Computed values

1. SiO<sub>2</sub>(101) (α-cristobalite, 4.9 single silanols/nm²), band of the Si-O stretch of OH bonded to Si (mixed with the motion of the slab's own bonds; bend of OH bonded to Si; the higher in wavenumber of 2 such; 2 modes per cell) at the reacting site after the step O-SiH2I* + H2O → O-SiH2(OH)* + HI (earlier: SiH2I2 binds at O-H and loses I as HI), cell area 1.6 nm²: DFT (PBEsol) (remark: the product may have lower forms) ⟨d⟩ of the stretching bonds 1.633 angstrom